r2SCAN+rVV10//rev-vdW-DF2 run on reaction RuO(Cp)* → Ru(Cp)* + O* on Ru(10-11) (remark: this method puts whole depositions too far uphill) finished: reaction energy with each species adsorbed separately = -0.53 eV